Calculated properties

Crystal & Symmetry & System & Theory & Remark & Substitution energy [eV] \\
\hline
CaGe2O5 & #55 & gold on the germanium site (6-fold site), substituted fraction x = 1/8 & vdW-DF-C09 & doubtful: it includes the strain energy of another functional's geometry & 6.22 \\
PbZr3O7 & #11 & nitrogen on the oxygen site (site 6 of 7), substituted fraction x = 1/28 & SevenNet-l3i5 (machine-learned potential) & - & 4.41 \\
β-W-type Nb3In & - & zirconium on the indium site, substituted fraction x = 1/8 & PBEsol & doubtful & -0.13 \\
YAg7Al5 & #5 & germanium on the aluminum site (next to 6 Ag and 4 Al), substituted fraction x = 1/10 & HSE06 & - & 0.59 \\